trigonal CuYTe2 [No. 156]; r2SCAN+rVV10; formation energy from the elements -1.05 eV/atom